the gas-phase silylation Cu(dmap)2 + Si2H6 → Cu(SiH3)(dmap) + SiH3OCH(CH2N(CH3)2)(CH3), dmap: 1-dimethylamino-2-propoxide | ωB97X-D3(BJ) | Cu–O interatomic distance for the bond that reacts in the first reactant 1.88 Å | Mayer bond order of the reacting Cu-O bond in the first reactant 1.17 | atomic charge of Cu in the first reactant from Hirshfeld population analysis 0.57 e | Si–Si distance of the second reactant's reacting bond 2.33 Å | order of the reacting silicon-silicon bond in the second reactant from Mayer analysis 0.95 | partial atomic charge (Hirshfeld) on the reacting silicon of the second reactant 0.2 e